{"compound": "Sr2V2O7", "space_group": "C2/m", "system": "(110) surface, 11.8 Å film", "method": "DFT (r2SCAN)", "electron affinity (EA) [eV]": 2.6}
{"compound": "NiAu2Zn", "space_group": "P4mm", "system": "(110) surface, 6.0 Å film", "method": "DFT (r2SCAN)", "density of states within about 0.2 eV of the Fermi energy [states/eV per atom]": 0.476}
{"compound": "LaCu4AsP2", "space_group": "P4/nmm", "system": "neutral Cu interstitial, 32-atom cell, from the pure elements", "method": "vdW-DF2", "remark": "doubtful: it includes the strain energy of another functional's geometry", "formation energy [eV]": 1.8}
{"compound": "monoclinic Nb3WNi4Ge4", "space_group": "Pm", "method": "SevenNet-0 (machine-learned potential)", "Debye temperature derived from elastic moduli [K]": 287.9}
{"compound": "monoclinic Ti3Nb2Ru5(110) surface", "space_group": "P2/m", "system": "film thickness 5.6 Å", "method": "hybrid DFT (HSE06)", "density of states within about 0.2 eV of the Fermi energy [states/eV per atom]": 0.541}
{"compound": "hexagonal Y2Pt3Cu(10-10) surface", "space_group": "P6_3/mmc", "system": "film thickness 14.1 Å", "method": "hybrid DFT (HSE06)", "theoretical E_gap [eV]": 0.0}
{"compound": "orthorhombic BaGa4O7", "space_group": "Pmn2_1", "method": "DFT-PBEsol", "formation energy from the elements [eV per atom]": -2.1}
{"compound": "monoclinic Y2FeC2", "space_group": "C2/m", "method": "r2SCAN+rVV10", "cell volume per atom [Å³ per atom]": 16}